First-principles data

With transition-state theory on RPBE with r2SCAN+rVV10's prefactor, we obtain for a single silver adatom at a close-packed step of Au(100) (remark: the same calculation in r2SCAN+rVV10 missed its lab check on barriers) a rate per path of descending the step by a hop (25 °C) of 7400 s⁻¹, a rate per path of descending the step by a hop (100 °C) of 390000 s⁻¹, a rate per path of descending the step by a hop (250 °C) of 3.6e+07 s⁻¹ and a rate per path of descending the step by a hop (400 °C) of 4.4e+08 s⁻¹.
With RPBE//rev-vdW-DF2, we obtain for SiCl2I adsorbed on Ni/Si-terminated NiSi(010) (axes b < a < c) (remark: the same calculation in rev-vdW-DF2 missed its lab check) a formation energy (against HCl(g), SiH4(g), HI(g) and H2(g)) of -2.37 eV.
Calculations on the aqueous Si(OH)<sub>2</sub>F-OSi(OH)<sub>3</sub> + H<sub>3</sub>PO<sub>4</sub> reaction (Si–O cleavage, SiO<sub>2</sub> cluster model) (4 additional explicit water molecules, 1 M etchant, associative mechanism) with LC-ωPBE-D3(BJ)/SMD//B3LYP-D4 (remark: this method missed its lab check) yield a Gibbs energy of the product complex relative to the separated reactants (25 °C) of 35.0 kJ/mol.
With r2SCAN on HSE06 geometries, we obtain for a complex of a N substitutional on O and a Si substitutional on Hf in ferroelectric orthorhombic HfO<sub>2</sub> (charge 0, spin 1/2, on the O site with 3 Hf at a mean 2.10 Å, about C1 symmetry, nucleus: Si with 4 O at 1.69 to 1.97 Å and 1 N at 1.83 Å, part of the defect, 1.83 Å from the atom with the most spin) (remark: this charge is never the stable one; the electron may be partly the host's own) a net spin on the atom (in its Voronoi cell) of -0.014 electrons.